SrLaVO$_4$ (space group Fmm2, no. 42)
functional: DFT (r2SCAN)
net magnetic moment: 0.29 μB per atom

VPd$_6$In (space group P4/mmm, no. 123)
functional: rVV10
net magnetic moment: 0.07 μB per atom

Co$_2$Pt$_2$Cu$_3$ (space group R3m, no. 160)
functional: DFT (r2SCAN)
net magnetic moment: 0.57 μB per atom

TiFe$_5$ (space group F-43m, no. 216)
functional: vdW-DF-cx+SOC
remark: doubtful
net magnetic moment: 1.72 μB per atom

MnRuBr$_6$ (space group C2/m, no. 12), biaxially strained by -2.4% in the (010) plane
functional: DFT (LDA)
net magnetic moment: 0.71 μB per atom

Pd$_3$Ni$_4$ (space group Immm, no. 71)
functional: MVS
net magnetic moment: 0.60 μB per atom

KPrS$_2$ (space group R-3m, no. 166), biaxially strained by +1.6% in the (0001) plane
functional: hybrid DFT (HSE06)
net magnetic moment: 0.50 μB per atom

DyRu2Si2 (space group I4/mmm, No. 139)
functional: DFT (PBEsol)
net magnetic moment: 0.96 μB per atom

FePd2Au (space group P4/mmm), spins up-up-down
functional: BEEF-vdW
net magnetic moment: 0.30 μB per atom

HfMnSe$_4$ (space group C2/m, no. 12)
functional: r²SCAN+rVV10
net magnetic moment: 0.51 μB per atom

SrFeBi$_2$O$_6$ (space group R3, no. 146), +3% axial strain along [0001] at fixed cross-section
functional: MS1
net magnetic moment: 0.40 μB per atom

CoCu (space group P-3m1, no. 164)
functional: LDA+SOC
net magnetic moment: 0.75 μB per atom

NiAgB$_2$F$_8$ (space group P-3m1, no. 164), lattice fixed to that of PdAgB$_2$F$_8$
functional: DFT (PBEsol)
net magnetic moment: 0.10 μB per atom

Fe$_2$BiSbO$_8$ (space group Immm, no. 71)
functional: DFT (PBEsol)
net magnetic moment: 0.00 μB per atom

La$_4$VP$_2$Se (space group P2/m, no. 10)
functional: PBEsol+SOC
remark: not the ground state
net magnetic moment: 0.48 μB per atom

rhombohedral BiFeO$_3$, sheared by +3.6% between the [1-100] and [11-20] axes
functional: r²SCAN+rVV10
net magnetic moment: 0.00 μB per atom
lab value: BiFeO3 (perovskite): saturation moment per atom = 0.01 μB (in a saturating field, 5 K, weak ferromagnetism of canted antiferromagnet, epitaxial film, SQUID magnetometry)

SnVF$_5$ (space group Immm, no. 71), ferromagnetically ordered
functional: LDA+U
net magnetic moment: 0.29 μB per atom

NiPd$_4$In (space group Cmmm, no. 65), at p = 3 GPa
functional: DFT (PBEsol)
net magnetic moment: 0.11 μB per atom

MnFe$_6$ (space group C2/m, no. 12), +2% uniaxial strain parallel to [010]
functional: hybrid DFT (HSE06)
remark: not the ground state; doubtful: it relaxed to a cell whose proportions differ from the given one's by over 8%
net magnetic moment: 3.16 μB per atom

TaVZr2Se8 (space group P-1)
functional: SCAN+rVV10
net magnetic moment: 0.17 μB per atom

alpha-TeVO$_4$ (space group P2$_1$/c, no. 14), biaxially strained by +1.5% in the (100) plane
functional: SCAN
net magnetic moment: 0.17 μB per atom

ZrVF6 (space group I4/mmm)
functional: r²SCANh
net magnetic moment: 0.00 μB per atom

γ′-TiCo$_3$, biaxially strained by +1.5% in the (110) plane
functional: DFT (PBEsol)
net magnetic moment: 0.68 μB per atom

ScTiTa$_2$O$_8$ (space group P2, no. 3)
functional: mBEEF
net magnetic moment: 0.08 μB per atom

TiOsFeAl (space group F-43m, no. 216), +3.6% biaxial strain parallel to (001), zero out-of-plane strain
functional: DFT (PBEsol)
net magnetic moment: 0.22 μB per atom

RbMnCl$_3$ (space group P4/mbm, no. 127), magnetic moments in a 120° spiral
functional: DFT (LDA)
net magnetic moment: 0.00 μB per atom

Ni5Si (space group Pmmn), spins ferromagnetic
functional: AM05
remark: doubtful
net magnetic moment: 0.00 μB per atom

MgMnCu$_4$Cd$_2$ (space group P4/mmm, no. 123)
functional: DFT (PBEsol)
net magnetic moment: 0.00 μB per atom

ZnV2O4 (space group I41/amd), +1% biaxial strain in the (001) plane
functional: DFT (PBEsol)
net magnetic moment: 0.00 μB per atom

VAg$_3$ (space group I4/mmm, no. 139)
functional: HSEsol
remark: not the ground state
net magnetic moment: 0.91 μB per atom

RuCo$_2$Ni (space group Cm, no. 8), at p = 4 GPa
functional: DFT (r2SCAN)
net magnetic moment: 1.23 μB per atom

Ni2In-type Mn2Sn (space group P63/mmc), spins ferromagnetic
functional: DFT (LDA)
net magnetic moment: 1.76 μB per atom
lab value: Mn2Sn (P63/mmc): saturation moment per atom = 0.9 μB